TeAs2 (P-3m1), neutral Te vacancy (V_Te) (3-fold site), 63-atom supercell
functional: r²SCAN0
calculated largest gap near E_F: 0.731 eV
calculated energy separation between the highest filled and lowest empty states: 0.731 eV

YZn3N3 (P63/mmc), P substituting for N (6-fold site), 1 in 18
functional: DD-RSH-CAM
calculated largest gap near E_F: 1.966 eV
calculated energy separation between the highest filled and lowest empty states: 1.966 eV

CsCdVCl6 (P312), neutral H interstitial, 27-atom cell
functional: B3PW91
remark: doubtful
calculated largest gap near E_F: 2.104 eV

CaGeO3 (C2/c), neutral Ca interstitial, 40-atom cell
functional: HSE
calculated largest gap near E_F: 3.867 eV
calculated energy separation between the highest filled and lowest empty states: 3.867 eV

MnHfAs2O8 (I-4m2), neutral O vacancy (V_O) (3-fold site), 36-atom supercell
functional: HSE
remark: not the ground state
calculated largest gap near E_F: 3.436 eV
calculated energy separation between the highest filled and lowest empty states: 3.436 eV
net magnetic moment of the simulation cell (spin only): 15 Bohr magnetons
highest spin moment of any atom: 4.474 Bohr magnetons

rock-salt SrS (Fm-3m)
functional: GW (G₀W₀@r²SCAN)
calculated largest gap near E_F: 3.989 eV
calculated energy separation between the highest filled and lowest empty states: 3.989 eV
expt.: band gap = 4.1 eV (298 K)

Ag2Cd4Tl2S7Cl (Cm), small pair separation
functional: r²SCANh
remark: doubtful
calculated largest gap near E_F: 0.908 eV

CdZn6Te7 (R3m), Cl substituting for Te (site 6 of 7), 4.76% Cl
functional: EV93
calculated largest gap near E_F: 1.040 eV
calculated energy separation between the highest filled and lowest empty states: 0.000 eV

RuPb3O6 (Cmc2_1)
functional: LDA
remark: doubtful
calculated largest gap near E_F: 0.244 eV

CdHg2S3 (Cc)
functional: ωB97X
calculated largest gap near E_F: 5.503 eV
calculated energy separation between the highest filled and lowest empty states: 5.503 eV

ordered Rb1.5Na0.5WO4 (P-3m1), P replacing O (P_O) (2-fold site), sublattice concentration 1/16
functional: HSE
calculated largest gap near E_F: 2.214 eV
calculated energy separation between the highest filled and lowest empty states: 1.386 eV
net magnetic moment of the simulation cell (spin only): 1 Bohr magnetons
highest spin moment of any atom: 0.439 Bohr magnetons

SrIn2I4 (C2/m), Br replacing I (Br_I) (3-fold site), sublattice concentration 1/20
functional: LDA
calculated largest gap near E_F: 2.078 eV
calculated energy separation between the highest filled and lowest empty states: 2.078 eV

LaAgCdP2 (P3m1)
functional: SCAN+rVV10
calculated largest gap near E_F: 0.944 eV
calculated energy separation between the highest filled and lowest empty states: 0.944 eV

Cd2Hg3STe4 (Cm), neutral Cd-on-Hg antisite (site 2 of 3), 30-atom cell
functional: HISS
calculated largest gap near E_F: 0.634 eV
calculated energy separation between the highest filled and lowest empty states: 0.634 eV

ReO2F3 (P2_1/c)
functional: PBEsol0
calculated largest gap near E_F: 6.043 eV
calculated energy separation between the highest filled and lowest empty states: 6.043 eV

NaGaO2 (I-42d)
functional: RS-DDH
calculated largest gap near E_F: 5.731 eV
calculated energy separation between the highest filled and lowest empty states: 5.731 eV

SrO2 (Cmcm), Ca replacing Sr (Ca_Sr), sublattice concentration 1/12
functional: GGA-PBEsol
calculated largest gap near E_F: 2.558 eV
calculated energy separation between the highest filled and lowest empty states: 2.558 eV

SrPdBi2O6 (R3)
functional: HSE
calculated largest gap near E_F: 2.204 eV
calculated energy separation between the highest filled and lowest empty states: 2.204 eV

CdAl2Te4 (P-42m), Mg replacing Al (Mg_Al), sublattice concentration 1/8
functional: r²SCAN
calculated largest gap near E_F: 1.978 eV
calculated energy separation between the highest filled and lowest empty states: 0.000 eV

BaIrSbO6 (P312)
functional: HSE
calculated largest gap near E_F: 2.018 eV
calculated energy separation between the highest filled and lowest empty states: 1.458 eV
highest spin moment of any atom: 1.227 Bohr magnetons

Pb2SnSe2Te (P3m1), neutral Se on the Te site (Se_Te), 24-atom supercell
functional: HSE
calculated largest gap near E_F: 0.538 eV
calculated energy separation between the highest filled and lowest empty states: 0.538 eV

Y3ScO6 (R-3)
functional: HSE
calculated largest gap near E_F: 6.217 eV
calculated energy separation between the highest filled and lowest empty states: 6.217 eV

In5GaP3As3 (Pm), neutral Ga-on-In antisite (site 5 of 5), 24-atom cell
functional: HSE
calculated largest gap near E_F: 0.680 eV
calculated energy separation between the highest filled and lowest empty states: 0.680 eV

CaNiPt3O8 (R-3m), neutral Ca-on-Pt antisite, 26-atom cell
functional: HSE
calculated largest gap near E_F: 0.961 eV
calculated energy separation between the highest filled and lowest empty states: 0.415 eV
net magnetic moment of the simulation cell (spin only): 4 Bohr magnetons
highest spin moment of any atom: 1.764 Bohr magnetons

Cd4Hg3SeTe6 (P1), Sb replacing Te (Sb_Te) (site 3 of 6), sublattice concentration 1/12
functional: HSE
remark: doubtful: the cell isn't fully relaxed
calculated largest gap near E_F: 0.468 eV
calculated energy separation between the highest filled and lowest empty states: 0.000 eV

BeCdGeO4 (I-4), Pb replacing Ge (Pb_Ge), sublattice concentration 1/5
functional: GGA-PBEsol
calculated largest gap near E_F: 1.794 eV
calculated energy separation between the highest filled and lowest empty states: 1.794 eV

MgPb3S3Se (P1), neutral Mg vacancy (V_Mg), 32-atom supercell
functional: HSE
calculated largest gap near E_F: 1.389 eV
calculated energy separation between the highest filled and lowest empty states: 0.000 eV

MgNb4O10 (P1), Zr replacing Nb (Zr_Nb) (site 4 of 4), sublattice concentration 1/8
functional: r²SCAN-L
calculated largest gap near E_F: 2.171 eV
calculated energy separation between the highest filled and lowest empty states: 0.000 eV

RbTlS (R3m)
functional: rMS-RPBEl
calculated largest gap near E_F: 1.804 eV
calculated energy separation between the highest filled and lowest empty states: 1.804 eV

Ti4Pt3NiGe4 (R3m), neutral Ti vacancy (V_Ti) (site 3 of 4), 36-atom supercell
functional: HSE
calculated largest gap near E_F: 0.296 eV
calculated energy separation between the highest filled and lowest empty states: 0.278 eV

BaZrGeO5 (C2/c)
functional: SCAN+rVV10
calculated largest gap near E_F: 4.103 eV
calculated energy separation between the highest filled and lowest empty states: 4.103 eV

Si6Ge5Sn (P-4m2)
functional: HSE
calculated largest gap near E_F: 0.646 eV
calculated energy separation between the highest filled and lowest empty states: 0.646 eV